First-principles data

| Formula | Symmetry | Method | Result |
|---|---|---|---|
| triclinic GaIn13MnMgLiAs16(100) surface | #1 | r2SCAN+rVV10 | surface energy 0.71 J/m^2 |
| hexagonal AgBa2Li2AsTe2 | #194 | r2SCANh | computed Eg^dir 1.45 eV; density 5.06 g/cm3; energy relative to the most stable decomposition products 22 meV atom⁻¹ |
| hexagonal Ca3TeSeS | #186 | r2SCAN+rVV10 | magnetization M 0.00 Bohr magnetons per atom |
| orthorhombic Ni9Co12Te4 | #25 | r2SCAN | enthalpy of formation -0.03 eV atom⁻¹ |